amorphous InGaZnO4 (cooled at 3 K/ps), O atom (neighbours Ga at 1.88 Å (which has 4 O), Ga at 1.88 Å (5 O), In at 2.07 Å (5 O); 3.93 Å from the defect) at an O vacancy (charge 0; the missing O was bonded to 2 In, 1 Ga and 1 Zn; nearest metals Zn at 1.5 Å, In at 1.9 Å, Ga at 2.1 Å, In at 3.0 Å and Ga at 3.6 Å), 1 eV broadening, energy scale calibrated to ZnO's measured peak | r²SCAN with a full core hole (remark: such values missed their lab check; a learned potential made the glass; includes a lasting rearrangement of the glass) | O K-edge absorption onset at a cross section of 0.25 Mb 532.40 eV | E_centroid (O K-edge XAS, 528–548 eV) 538.64 eV | position of the 1st of 2 absorption peaks at the O K edge 533.5 eV | absorption peak position E_peak at the O K edge (peak 2 of 2) 536.9 eV